DFT results

MgSnP2 [I-42d]; HISS; calculated HISS band gap: 2.52 eV; calculated HISS minimum direct gap minus fundamental gap: 0.00 eV
CuBe$_2$AlS$_4$ [#82]; HISS; calculated HISS band gap: 3.93 eV; calculated HISS minimum direct gap minus fundamental gap: 0.00 eV